First-principles data

We ran DFT (PBEsol) on a neutral aluminum-on-titanium antisite in TiAl₇ (Fm3̄m) (32-atom cell, Al-rich growth conditions) and found that its formation energy E_f is 0.12 eV.

We ran r²SCAN+D3(BJ)+SOC on a (001)-oriented SrBiAs surface (Cmcm) (10.8 Å thick layer) (remark: doubtful: it includes the strain energy of another functional's geometry) and found that its surface energy γ is 0.56 J m⁻².